Simulation summary

r²SCAN+rVV10 gives InHfSbS5 [Pnma] a density of 4.87 g/cm³, an energy above competing phases of 43 meV/atom and a cohesive energy of 4.42 eV/atom.

r²SCAN gives Ni2Pd3 [P4/nmm] a density of 10.89 g/cm³, an energy above competing phases of 11 meV/atom, a cohesive energy of 4.33 eV/atom and a states at Fermi level of 0.76 per eV per atom.